Simulation summary

We ran r2SCAN on EuO7Si2Th (space group #5) and found that its local magnetic moment on Eu is 6.71 Bohr magnetons.
We ran r2SCAN+rVV10 on AgGeS2Se (space group #12) and found that its local magnetic moment on Ag is 0.12 Bohr magnetons and its local magnetic moment on Se is 0.09 Bohr magnetons.
When Sr2PtInO6 (space group Fm-3m) is calculated with r2SCAN, the local magnetic moment on Pt is 0.33 Bohr magnetons and the local magnetic moment on O is 0.09 Bohr magnetons.
When AcRhPuO6 (space group P312) is calculated with r2SCAN+U, the local magnetic moment on Rh is -0.20 Bohr magnetons, the local magnetic moment on Pu is 2.46 Bohr magnetons and the local magnetic moment on O is -0.10 Bohr magnetons.
We ran r2SCAN on EuTl2Y (space group #123) and found that its local magnetic moment on Eu is 6.95 Bohr magnetons and its local magnetic moment on Y is -0.07 Bohr magnetons.
We ran r2SCAN+U on O6Ra2WYb (space group #225) and found that its local magnetic moment on Yb is 0.49 Bohr magnetons and its local magnetic moment on W is -0.25 Bohr magnetons.
We ran r2SCAN+rVV10 on C20H22MnN12O4 (space group #2) and found that its local magnetic moment on Mn is 4.24 Bohr magnetons.
We ran r2SCAN on GaMn4Ni15 (space group #123) and found that its local magnetic moment on Ga is -0.04 Bohr magnetons.
We ran r2SCAN on YZr2Ga2 (space group P4/mbm) and found that its local magnetic moment on Y is 0.17 Bohr magnetons and its local magnetic moment on Zr is 0.23 Bohr magnetons.
We ran r2SCAN+rVV10 on InLa4Sb2 (space group #122) and found that its local magnetic moment on La is 0.07 Bohr magnetons.
When Co2CrOs (space group #63) is calculated with r2SCAN, the local magnetic moment on Cr is -2.41 Bohr magnetons, the local magnetic moment on Co is 1.43 Bohr magnetons and the local magnetic moment on Os is 0.68 Bohr magnetons.
When F7MoTl3 (space group #8) is calculated with r2SCAN+U, the local magnetic moment on Mo is 1.17 Bohr magnetons.
When CrRu2V5 (space group #139) is calculated with r2SCAN, the local magnetic moment on Cr is 1.06 Bohr magnetons and the local magnetic moment on Ru is 0.20 Bohr magnetons.
When Ce2Cl12Rb5 (space group #12) is calculated with r2SCAN+U, the local magnetic moment on Ce is 0.54 Bohr magnetons.
We ran r2SCAN+rVV10 on BaRb2Se4U (space group #10) and found that its local magnetic moment on U is 2.02 Bohr magnetons.
When Br5LiPu (space group #15) is calculated with r2SCAN+rVV10, the local magnetic moment on Pu is 4.04 Bohr magnetons.